Calculated properties

alpha-quartz silica (P3221, no. 154), Ag_i, charge +1, atom: O with 2 Si at 1.65 Å and 1 Ag at 2.23 Å, 2.2 Å from the defect by r2SCAN meta-GGA → ground-state Bader charge of O -1.58 e, Δq_Bader(O) relative to the pristine bulk 0.04 e
α-aluminum oxide (R-3c, no. 167), Ga_Al-O_i, defect charge of -2 by r2SCAN meta-GGA → Bader charge of one O atom 0.3 Å from the defect center -1.60 e, avg. Bader charge (2 Al sites, 1.7 Å from defect center) 2.52 e, Bader charge of one O atom 1.8 Å from the defect center -1.66 e, Bader charge of one Al atom 2.0 Å from the defect center 2.51 e, Bader charge of one O atom 2.4 Å from the defect center -1.56 e, Bader charge of one O atom 2.5 Å from the defect center -1.57 e
hydroxylated (-111) surface of monoclinic HfO2 with 2.3 terminal and 2.3 bridging OH groups per nm², O atom (in C2H7HfNO; bonded to H and Hf) of the adsorbed product of the step (O)2Hf(NMe2)2* + H2O → (O)2Hf(NMe2)(OH)* + HNMe2 (earlier: Hf(NMe2)4 binds at O-H and loses NMe2 as HNMe2, then the grafted group loses NMe2 as HNMe2 to another O-H), 0.76 nm⁻² coverage by r2SCAN on r2SCAN+rVV10 geometries (remark: the product may have lower forms) → ground-state Bader charge of O -1.30 e, final-state Bader charge of O, including the core-hole charge -0.74 e, adsorbate's uptake of Bader electrons in response to core ionisation (overstates the charge transfer) 0.25